## OH-terminated α-cristobalite SiO₂(101) with 4.9 OH nm⁻² as single silanols, reaction O-W(NtBu)2(NMe2)* + NH3 → O-W(NtBu)(NH2)(NHtBu)(NMe2)* (addition across a double bond; following O-H* + W(NtBu)2(NMe2)2 → O-W(NtBu)2(NMe2)* + HNMe2; the grafted W is bonded to one O of the surface), cell area 1.63 nm²
rev-vdW-DF2//r2SCAN+rVV10 results
remark: not checked against measurements
transition-state energy (relative to the separated reactants): 0.90 eV
reverse barrier: 0.65 eV

## a-GeSe, reaction Ge-Se + H2 → Ge-H + H-Se of one molecule with one Ge-Se bond, lowest located in a site search for this bond type
r2SCAN on r2SCAN+rVV10 geometries results
remark: barely checked against measurements; a learned potential made the glass; probably about 0.2 eV too low, to judge by coupled cluster on molecules; a higher saddle may lie on the way
transition-state energy (relative to the free gas and the empty glass): 0.93 eV